Calculated properties

- Sn2HfBa3O9 [P4/mmm], -0.5% uniaxial strain along [110]: HSE06@PBE theoretical minimum vertical band gap 3.537 eV